Simulation summary

Compound, Space group, Theory, Result
NiSnOS, "P1̄, No. 2", DFT (r2SCAN), bulk over shear modulus 1.47; longitudinal sound speed 3.56 km/s; transverse sound speed 2.13 km/s; mean sound speed 2.35 km/s; Debye temperature 274 K; minimum lattice thermal conductivity 0.66 W/(m K)
Sc₂NiRh₅B₂, "P4/mbm, No. 127", DFT (r2SCAN), formation energy -0.75 eV/atom
CaMgPtSn, "Amm2, No. 38", DFT (r2SCAN), formation energy -0.82 eV/atom
Ba₃Cu₂HgO₆, "P4/mmm, No. 123", DFT (r2SCAN), mean electron effective mass 0.85 m_e